DFT results

Calculations on rhombohedral MoWTaAs3 (#146) with PBEsol yield a min. optical phonon freq. at Γ (imag. as negative) of 119.2 cm-1.
With r2SCAN+D3(BJ), we obtain for tetragonal InCu2AgS4 (#121) a near-Fermi-level density of states (DOS, window half-width ≈ 0.2 eV) of 0.689 states/eV per atom.